CuCl2 surface with (001) orientation, top Cu atom (originally bonded to 4 Cl) carrying 2 PF3, lateral cell area of 1.67 nm²
functional: r2SCAN+rVV10
remark: a lower magnetic state may exist; an electron also moves, which the equation doesn't show; another spin state is close in energy; its electronic state is in doubt
Bader charge of the Cu atom: 0.56 e
total Bader charge of the ligands: 0.17 e
outward displacement of the Cu atom: 2.84 Å
length of the Cu atom's shortest bond to the surface: 2.29 Å
number of the Cu atom's remaining bonds to the surface: 2

CuCl(110), top Cu atom (originally bonded to 3 Cl) carrying 1 dmae (the surface has 1 Cl fewer; dmae = 2-dimethylaminoethoxide), 1.60 nm² cell
functional: r2SCAN+rVV10
remark: the whole slab distorted, so it may not be the real surface
Bader charge of the Cu atom: 0.64 e
total Bader charge of the ligands: -0.51 e
outward displacement of the Cu atom: 0.26 Å
length of the Cu atom's shortest bond to the surface: 2.18 Å
number of the Cu atom's remaining bonds to the surface: 1